At the DFT (PBE) level, AuCuSn2 in C2/m shows a shortest Au–X distance (X in the first shell) of 2.671 Å and a longest Au bond length in the first coordination shell of 2.872 Å.
According to DFT (PBEsol), AuCu3Sn4 in P2/m has a shortest Au–X distance (X in the first shell) of 2.559 Å and a longest Au bond length in the first coordination shell of 2.813 Å.
At the DFT (PBE) level, gold phosphide (Au$_2$P$_3$) in C2/m shows a shortest Au–X distance (X in the first shell) of 2.359 Å and a longest Au bond length in the first coordination shell of 2.365 Å.